Computed values

Calculations on a B-Nb2O5(001) slab (space group C2/c, no. 15) with r²SCAN yield a γ_surf of 0.86 J m⁻².
Calculations on an Y2CuIn8(001) slab (space group P4/mmm, no. 123) with r²SCAN yield a γ_surf of 0.75 J m⁻².
Calculations on a NdCu4Ag(100) slab (space group F-43m, no. 216) with r²SCAN yield a γ_surf of 1.40 J m⁻².
With r²SCAN, we obtain for a BaHf(BO3)2(10-17) slab (space group R-3, no. 148) a γ_surf of 0.79 J m⁻².
With r²SCAN+rVV10, we obtain for a CuUF6(01-12) slab (space group R-3, no. 148) a γ_surf of 0.27 J m⁻².
With r²SCAN, we obtain for a Sr2Rh3As3(116) slab (space group Immm, no. 71) a γ_surf of 0.87 J m⁻².
With r²SCAN+rVV10, we obtain for a CuZn2GaS4(101) slab (space group I-42m, no. 121) a γ_surf of 0.80 J m⁻².
Calculations on a hcp Mg(10-10) slab with r²SCAN yield a γ_surf of 0.70 J m⁻². As measured, Mg (P63/mmc) has a mean surface energy of 0.79 J/m².